Simulation summary

compound, space group, theory, cohesive energy correction ΔE_coh from AFQMC [eV/atom]
lithium boronitride, I41/amd, AFQMC on cohesion (against r²SCAN), 0.03
BaAgTeF, P4/nmm, AFQMC on cohesion (against r²SCAN), -0.05
rock-salt lead monosulfide, -, AFQMC on cohesion (against r²SCAN+rVV10), 0.02
cesium tetrathioarsenate, I-43m, AFQMC on cohesion (against r²SCAN), 0.10
BaAg2Se2, P-3m1, AFQMC on cohesion (against r²SCAN+rVV10), -0.26
Mg2AsN3, Cmc21, AFQMC on cohesion (against r²SCAN), 0.04
Ag2InBSe4, I-4, AFQMC on cohesion (against r²SCAN+rVV10), -0.14
ZnBe3Te4, I-42m, AFQMC on cohesion (against r²SCAN), -0.01
RbKS2, P-62m, AFQMC on cohesion (against r²SCAN+rVV10), -0.05
anti-Ruddlesden-Popper Ba4Sb2O, I4/mmm, AFQMC on cohesion (against r²SCAN), -0.08
Ba2PCl, R-3m, AFQMC on cohesion (against r²SCAN), -0.07
NaGaP, C2/m, AFQMC on cohesion (against r²SCAN), 0.06